Calculated properties

r2SCAN+rVV10 predicts that Co substituting for Bi (Co(Bi)) in rhombohedral Bi2Se3 in No. 166 (remark: this charge state isn't settled) has a cobalt Bader net charge at a total defect charge of 0 of 0.70 e.